Within HSE06 on r²SCAN+rVV10 geometries, a free-standing (001) film of 6 cation layers cut from polar orthorhombic (Pca21) Hf0.5Zr0.5O2 (polar axis c, Hf and Zr in alternate planes, with 4 H2O taken up on each face and 1 × (H⁺ taken off on the positive face and H⁺ added on the negative face) per 26 Å² cell) (remark: not checked against measurements; some molecules are loosely bound and turn easily; sensitive to the arrangement of H) is found to have a vacuum level on the side the polarization points toward minus that on the opposite side of -0.05 eV.
Within HSE06 on r²SCAN+rVV10 geometries, a free-standing HfO2 slab (parent phase: polar orthorhombic Pca21, orientation: (001), cation layers: 6) (bulk polarization along c, N in place of O on the positive termination and H⁺ bound to the negative one, 1 of each per 26 Å² cell) (remark: not checked against measurements; sensitive to the arrangement of H) is found to have a vacuum level on the side the polarization points toward minus that on the opposite side of 0.64 eV.
Within r²SCAN on r²SCAN+rVV10 geometries, a free-standing ZrO2 slab (parent phase: polar orthorhombic Pca21, orientation: (011), cation layers: 8) (polar axis c, with 1 × (O²⁻ added on the positive face and O²⁻ taken off on the negative face) per 38 Å² cell) (remark: not checked against measurements; it may have no barrier to the lower form; only metastable) is found to have a vacuum level on the side the polarization points toward minus that on the opposite side of 1.44 eV.
a free-standing wurtzite (P6_3mc) GaN(0001) slab with 4 cation layers (2×2 surface unit cell, area 35 Å², 3 F⁻ added to the positively charged face and an equal number of H⁺ to the negatively charged face) was studied in LDA on r²SCAN+rVV10 geometries (remark: not checked against measurements; sensitive to the arrangement of H), where its vacuum level on the side the polarization points toward minus that on the opposite side equals 3.31 eV.
a free-standing wurtzite (P6_3mc) ZnO(0001) slab with 10 cation layers (pristine surface) was studied in r²SCAN on r²SCAN+rVV10 geometries (remark: not checked against measurements; the relaxation didn't fully converge; unsure, as the film's gap is nearly or fully closed in r2SCAN+rVV10), where its vacuum level on the side the polarization points toward minus that on the opposite side equals -3.95 eV.